Simulation summary

- Mo(110), with half a layer of O in threefold hollows (2×1), surface Mo atom (bonded to 2 O and 10 Mo, and to O of the adsorbate; 1.1 Å below the adsorbate-free surface's top heavy atom; one of 2 alike) beside intact adsorbed MoO2Cl2, coverage 0.89 per nm²: RPBE ΔSCF on r²SCAN+rVV10 geometries (remark: its lab check passed, but had no case like this; partly dissociated, with a bond stretched by over 18%) binding energy Eb of the molybdenum 3d5/2 level with respect to the Fermi energy after calibration to one experimental line 228.33 eV, ΔBE(Mo 3d5/2) vs. the substrate peak 0.43 eV